First-principles data

We ran r2SCAN on an O atom (bonded to 1 In and 2 Ga; 3.73 Å from the defect) at interstitial H (charge -1; as a hydroxyl; nearest metals Zn at 2.5 Å, Zn at 2.5 Å, In at 2.6 Å, Ga at 2.7 Å and Ga at 2.9 Å) in low-density amorphous structure of InGaZnO4 at 5.53 grams per cubic centimetre (remark: not checked against measurements; a learned potential made the glass; metals trap two of the electrons, and in HSE06 such forms are almost never as stable as charge +1; without the cell's charged background, about 0.2 eV higher per unit of positive charge; with the core hole its sign may differ) and found that its O 1s XPS binding energy shift (initial-state approximation) referenced to the mean of all O sites in the defect-free film is 0.18 eV and its O 1s binding energy shift in the initial-state approximation, relative to the same atom without the defect is -0.19 eV.
When Al on Si's site next to S on O's site in alpha-quartz SiO2 (space group P3221) (charge 0, C1 symmetry) is calculated with r2SCAN, the average Al–O bond length over 3 bonds to the defect Al is 1.705 angstrom and the total spin magnetic moment is 1 Bohr magnetons.